First-principles data

When an O atom (bonded to 1 Ga and 2 Zn at 1.83 to 2.10 Å) in reduced-density amorphous InGaZnO₄ (ρ = 5.53 g cm⁻³) (defect-free, quenched sample 8) is calculated with LAK on r2SCAN geometries (remark: such values missed their lab check; a learned potential made the glass; the sign means little, as η is near 1), the quadrupole coupling C_Q of ¹⁷O is 4.74 MHz.
When an O atom (bonded to 4 Zn; 3.61 Å from the defect) (the higher in coupling of 2 such) at interstitial H (charge +1; as a hydroxyl; nearest metals Zn at 2.3 Å, Zn at 2.4 Å, Zn at 2.4 Å, Zn at 2.6 Å and Zn at 2.7 Å) in amorphous In-Ga-Zn oxide (In:Ga:Zn = 1:1:4) is calculated with HSE06 on r2SCAN geometries (remark: such values missed their lab check; a learned potential made the glass; includes a lasting rearrangement of the glass), the quadrupole coupling C_Q of ¹⁷O is 2.22 MHz.
We ran r²SCAN on an O atom (bonded to 1 In, 1 Ga and 2 Zn; 3.85 Å from the defect) at interstitial H (charge -1; as H on metal; nearest metals In at 2.0 Å, In at 2.1 Å, In at 2.3 Å, Zn at 2.8 Å and Ga at 3.4 Å) in amorphous In-Ga-Zn oxide (In:Ga:Zn = 5:1:3) (remark: such values missed their lab check; a learned potential made the glass; usually not the lowest form at this charge) and found that its quadrupole coupling C_Q of ¹⁷O is 1.95 MHz and its field-gradient asymmetry η is 0.78.
We ran HSE06 on r2SCAN geometries on an O atom (bonded to 1 In and 2 Ga; 2.74 Å from the defect) at an O vacancy (charge +2; the missing O was bonded to 2 Ga and 1 Zn; nearest metals Zn at 2.1 Å, Ga at 2.7 Å, Ga at 2.9 Å, Ga at 3.3 Å and Ga at 3.3 Å) in amorphous InGaZnO_x (In/Ga/Zn molar ratio 1/2/1) (remark: such values missed their lab check; a learned potential made the glass; includes a lasting rearrangement of the glass) and found that its quadrupole coupling C_Q of ¹⁷O is 5.18 MHz.